According to Stillinger-Weber (force field), trigonal HgSSeZn (P3m1) ((10-10) plane strained biaxially by -3.6%) has an energy relative to the unstrained cell of 21.69 meV/atom and a mean in-plane stress, positive in tension of -4.082 GPa.
At the DFT (PBE) level, trigonal Ag8AlCu7 (P3m1) (under uniaxial strain of -0.75% in the [11-20] direction) shows an energy relative to the unstrained cell of 0.243 meV/atom and a uniaxial stress, positive in tension of -0.621 GPa.
At the r2SCAN meta-GGA level, orthorhombic Ag3Ge2Zn3 (Pmm2) (+2.4% equibiaxial strain in (001), other strain components zero) (remark: doubtful) shows an energy relative to the unstrained cell of 10.13 meV/atom.
According to GFN1-xTB (tight binding), dhcp palladium ((0001) plane strained biaxially by +3%) has an energy relative to the unstrained cell of 8.254 meV/atom and a mean in-plane stress, positive in tension of 2.734 GPa.
According to DFT (PBE), trigonal In8N5P3 (P3m1) ((0001) plane strained biaxially by +3%) has an energy relative to the unstrained cell of 14.57 meV/atom and a mean in-plane stress, positive in tension of 3.898 GPa.
According to MACE-MPA-0 (machine-learned potential), rhombohedral CrNaSe2 (R-3m) ((0001) plane strained biaxially by +2%) has an energy relative to the unstrained cell of 5.799 meV/atom and a mean in-plane stress, positive in tension of 2.119 GPa.
According to MACE-MPA-0 (machine-learned potential), ZrTi3N4 (C2/m) (+1% biaxial strain in the (010) plane) has an energy relative to the unstrained cell of 2.739 meV/atom and a mean in-plane stress, positive in tension of 4.198 GPa.
According to PET-MAD-S 1.6 (machine-learned potential), a freestanding sheet of Hf3Se8Zr (uniaxial strain of +6% parallel to the shortest primitive vector, no Poisson relaxation) has an energy relative to the unstrained cell of 27.30 meV/atom and a uniaxial stress, positive in tension of 3.395 N/m.
At the PET-OMat-S (machine-learned potential) level, Ti2GaAl (Pmm2) (-1.5% uniaxial strain along [100]) shows an energy relative to the unstrained cell of 1.481 meV/atom and a uniaxial stress, positive in tension of -1.995 GPa.
According to r2SCAN+D3(BJ), monoclinic BiSbSeTe2 (C2/m) ((100) plane strained biaxially by -0.8%) has an energy relative to the unstrained cell of 1.044 meV/atom and a mean in-plane stress, positive in tension of -0.647 GPa.
At the PET-OMat-S (machine-learned potential) level, tetragonal BaHf2O6Sr (P4/mmm) ((001) plane strained biaxially by +3%) shows an energy relative to the unstrained cell of 26.78 meV/atom and a mean in-plane stress, positive in tension of 9.232 GPa.
According to DFT (PBEsol), Zn6S2Se3Te (P3m1) (+1.5% shear strain between [0001] and [1-100]) has an energy relative to the unstrained cell of 0.372 meV/atom and a shear stress of 0.347 GPa.
According to DFT (PBEsol), orthorhombic HISe2Y2 (Pmm2) (+3% equibiaxial strain in (010), other strain components zero) has an energy relative to the unstrained cell of 10.98 meV/atom and a mean in-plane stress, positive in tension of 2.405 GPa.
At the MACE-MPA-0 (machine-learned potential) level, MgZn2O3 (Cm) (+3.6% biaxial strain in the (100) plane) shows an energy relative to the unstrained cell of 16.43 meV/atom and a mean in-plane stress, positive in tension of 5.821 GPa.
At the PBE+D3(BJ) level, 2H-tungsten diselenide (ε = -3.6% along [0001], all other strain components zero) shows an energy relative to the unstrained cell of 7.102 meV/atom and a uniaxial stress, positive in tension of -3.441 GPa.
At the DFT (PBEsol) level, CdZn2O3 (Imm2) (+1.5% biaxial strain in the (001) plane, other dimensions held) shows an energy relative to the unstrained cell of 4.761 meV/atom and a mean in-plane stress, positive in tension of 3.786 GPa.
According to PET-OMat-S (machine-learned potential), rhombohedral AlN2Sc (R-3m) (under uniaxial strain of +2% in the [11-20] direction) has an energy relative to the unstrained cell of 4.112 meV/atom and a uniaxial stress, positive in tension of 6.569 GPa.
At the DFT (PBEsol) level, 6H-rubidium magnesium fluoride ((0001) plane strained biaxially by -1.2%) shows an energy relative to the unstrained cell of 2.013 meV/atom and a mean in-plane stress, positive in tension of -1.572 GPa.
According to PET-OMAD-S+D3(BJ) (machine-learned potential), monoclinic Cd4MgO5 (Cm) (ε = +2% along [010], all other strain components zero) has an energy relative to the unstrained cell of 2.541 meV/atom and a uniaxial stress, positive in tension of 2.726 GPa.
At the PET-OMat-S (machine-learned potential) level, hexagonal AlC2GeTi4 (P-6m2) (+2.4% equibiaxial strain in (0001), other strain components zero) shows an energy relative to the unstrained cell of 17.10 meV/atom and a mean in-plane stress, positive in tension of 7.856 GPa.
At the DFT (PBE) level, VSbO5 (Amm2) (+6.75% shear strain between [001] and [010]) shows an energy relative to the unstrained cell of 0.600 meV/atom and a shear stress of 0.488 GPa.
According to PET-OMat-S+D3(BJ) (machine-learned potential), trigonal Cd2Sb2Te5 (P-3m1) (under uniaxial strain of +1.5% in the [11-20] direction) has an energy relative to the unstrained cell of 0.970 meV/atom and a uniaxial stress, positive in tension of 0.694 GPa.
According to rigid-ion Morse (force field), MnZnO2 (Pmc21) (-3% biaxial strain in the (001) plane) has an energy relative to the unstrained cell of 9.893 meV/atom and a mean in-plane stress, positive in tension of -4.446 GPa.
At the DFT (PBE) level, cubic perovskite NbO3Sr (-2.25% equibiaxial strain in (001), other strain components zero) shows an energy relative to the unstrained cell of 19.35 meV/atom and a mean in-plane stress, positive in tension of -10.86 GPa.
At the PET-MAD-S 1.6 (machine-learned potential) level, Ca2Sc2CAs2 (P-6m2) (+3.6% uniaxial strain along [0001]) shows an energy relative to the unstrained cell of 9.963 meV/atom and a uniaxial stress, positive in tension of 3.582 GPa.
According to PET-OMat-S (machine-learned potential), Fe2PtNi9 (Cmmm) (+0.8% uniaxial strain along [100]) has an energy relative to the unstrained cell of 0.533 meV/atom and a uniaxial stress, positive in tension of 1.845 GPa.
According to GFN1-xTB (tight binding), Ga2AlPAs2 (P3m1) (-0.5% biaxial strain in the (0001) plane) has an energy relative to the unstrained cell of 0.389 meV/atom and a mean in-plane stress, positive in tension of -0.603 GPa.
At the PET-MAD-S 1.6 (machine-learned potential) level, cubic double perovskite MoO6Sr2Zn ((110) plane strained biaxially by -2%) shows an energy relative to the unstrained cell of 8.795 meV/atom and a mean in-plane stress, positive in tension of -5.843 GPa.
At the EAM (force field) level, rhombohedral Fe2Pt3 (R-3m) ((0001) plane strained biaxially by -1%) shows an energy relative to the unstrained cell of 3.033 meV/atom and a mean in-plane stress, positive in tension of -3.591 GPa.
According to PET-OMat-S+D3(BJ) (machine-learned potential), trigonal SSeW (P-3m1) (+4.5% shear, axes [1-100] and [11-20]) has an energy relative to the unstrained cell of 9.818 meV/atom and a shear stress of 3.748 GPa.
According to DFT-LDA, monoclinic AlGa4InN6 (Cm) (under uniaxial strain of +2% in the [100] direction) has an energy relative to the unstrained cell of 3.662 meV/atom and a uniaxial stress, positive in tension of 5.216 GPa.
According to DFT (PBEsol), orthorhombic MoO6W (Imma) (+5.4% shear, axes [010] and [001]) has an energy relative to the unstrained cell of 6.791 meV/atom and a shear stress of 2.914 GPa.